Calculated properties

| Formula | Case | Method | Remark | IR band intensity per simulation cell (electric field along the surface normal) [km/mol] |
|---|---|---|---|---|
| amorphous SiO$_2$ with a surface OH density of 4.1 nm⁻² | band of the O-H stretch of hydrogen-bonded OH bonded to Si (the lower in wavenumber of 2 such; one mode per cell) at the reacting site before the step O-H* + Si(nPr)(OMe)3 → O-Si(OMe)3* + C3H8, 1.5 nm² cell | rev-vdW-DF2 | not checked against measurements; one small patch, and a learned potential made the glass | 0.0 |